Task: estimate the ωB97M-V/SMD//B3LYP-D4 with no outer waters result for [Cu(N2H4)(H2O)5]2+ (solvent: water) (octahedral, doublet, ligand bound by 1 amine N; ligand, in any protonation state: hydrazine).
Answer: Cu–N(amine) Wiberg bond index 0.28, lowest Wiberg index between copper and an aqua ligand 0.07 and max Wiberg BO for Cu–aqua bonds 0.17

Task: estimate the ωB97M-V/SMD//B3LYP-D4 with no outer waters result for [Cu(C2H4NO2)(OH)]⁻(aq) (linear, singlet, ligand bound by 1 amine N; ligand, in any protonation state: glycinate).
Answer: Cu–N(amine) Wiberg bond index 0.25 and Wiberg bond order of the Cu–hydroxide bond 0.29

Q: What does ωB97M-V/SMD//B3LYP-D4 with no outer waters give for [Cu(C3H6NO2)(H2O)] in aqueous solution (distorted T-shaped, singlet, ligand bound by 1 amine N and 1 carboxyl O; ligand, in any protonation state: L-alaninate)?
A: The Cu–N(amine) Wiberg bond index is 0.25, the Wiberg bond order between copper and the coordinated carboxyl oxygen is 0.07 and the WBI(Cu–OH₂) is 0.18.